First-principles data

BAsS₄ (I4̄, No. 82) by time-dependent LDA -> position of the main maximum of −Im(1/ε) in TD-DFT 20.5 eV
trigonal lithium hexafluorozirconate by time-dependent LDA -> position of the main maximum of −Im(1/ε) in TD-DFT 24.3 eV
Cs₂KAlBr₆ (Fm3̄m, No. 225) by time-dependent LDA -> position of the main maximum of −Im(1/ε) in TD-DFT 20.4 eV
Rb2S3 (Cmc21) by time-dependent LDA -> position of the main maximum of −Im(1/ε) in TD-DFT 22.5 eV